{"compound": "gas-phase dissociation Ru(allyl)(CO)2 → Ru(CO)2 + allyl", "method": "PBE0-D3(BJ)//ωB97X-D3(BJ)", "remark": "not checked against measurements", "0 K bond dissociation energy [eV]": 3.14}
{"compound": "CuAl2", "space_group": "I4/mcm, no. 140", "system": "F diffusing interstitially, in the fastest direction, along [001]", "method": "r²SCAN + harmonic transition-state theory", "remark": "not checked against measurements", "log₁₀[D(100 °C)/(m² s⁻¹)]": -9.8, "log₁₀[D(400 °C)/(m² s⁻¹)]": -8.2, "log₁₀[D(800 °C)/(m² s⁻¹)]": -7.4, "activation energy for diffusion from the Arrhenius slope at 400 °C [eV]": 0.27, "log10 D0 (D0 in m²/s, T = 400 °C)": -6.1}
{"compound": "gas-phase reaction SiMe(NMe2)3 + H2O → Si(NMe2)3(OH) + CH4", "method": "transition-state theory on PBE0-D3(BJ)", "remark": "not checked against measurements; the barrier from the reactants' complex may be much higher", "log10(k′/s⁻¹), with k′ the pseudo-first-order rate constant at 100 Pa co-reactant and 200 °C": -20.1, "log10(k′/s⁻¹), with k′ the pseudo-first-order rate constant at 100 Pa co-reactant and 300 °C": -16.3, "log10(k′/s⁻¹), with k′ the pseudo-first-order rate constant at 100 Pa co-reactant and 400 °C": -13.6}
{"compound": "an adlayer of atomic N on Ni(111)", "system": "0.85 nm² cell", "method": "rev-vdW-DF2", "work function at a coverage of 1.2 per nm² [eV]": 5.48, "mean atoms-in-molecules (Bader) net charge per adsorbate at 1.2 per square nanometre [e]": -0.77, "work function at a coverage of 4.7 per nm² [eV]": 5.92, "mean atoms-in-molecules (Bader) net charge per adsorbate at 4.7 per square nanometre [e]": -0.75, "work function at a coverage of 7.1 per nm² [eV]": 6.19, "mean atoms-in-molecules (Bader) net charge per adsorbate at 7.1 per square nanometre [e]": -0.73}
{"compound": "gaseous PbMe2", "system": "name: dimethyllead", "method": "ωB97M-V without VV10//ωB97X-D3(BJ)", "remark": "not checked against measurements", "static electronic polarizability (αxx + αyy + αzz)/3 [Å³]": 11.6}
{"compound": "O vacancy in amorphous In–Ga–Zn–O with a cation ratio In:Ga:Zn of 2:1:1", "system": "171-atom sample no. 8", "method": "r²SCAN + transition-state theory", "remark": "a learned potential made the glass; not checked against measurements", "activation energy of the defect diffusion coefficient, charge +2, 100–400 °C [eV]": 1.59, "log₁₀(D₀ / cm² s⁻¹) for charge state +2, 100–400 °C": -2.1}
{"compound": "adsorbed SiH3N(CH3)2 on Si-terminated NbSi2(10-12)", "method": "r²SCAN+rVV10//rev-vdW-DF2", "remark": "the same calculation in rev-vdW-DF2 missed its lab check on binding energies; some starts fell apart, so it may be short-lived", "adsorption Gibbs free energy ΔG_ads(T, p) at T = 200 °C and p = 10 Pa, harmonic approximation [eV]": -0.38, "adsorption Gibbs free energy ΔG_ads(T, p) at T = 300 °C and p = 10 Pa, harmonic approximation [eV]": -0.08, "adsorption Gibbs free energy ΔG_ads(T, p) at T = 400 °C and p = 10 Pa, harmonic approximation [eV]": 0.22}
{"compound": "a-SiO2 (4.1 Si-CH3/nm²)", "system": "C atom (in C2H6Al; bonded to 3 H and Al; one of 2 alike) of reacted AlMe3 (split into C2H6Al (on O) and CH3 (on Si)), coverage 0.69 per nm²", "method": "PBEsol ΔSCF on r²SCAN+rVV10 geometries", "remark": "not checked against measurements; one small patch, and a learned potential made the glass; other products may be lower", "C 1s core-electron binding energy shift (ΔCEBE) relative to C attached to 3 H and Al in an isolated Al(CH3)3 molecule [eV]": -0.54}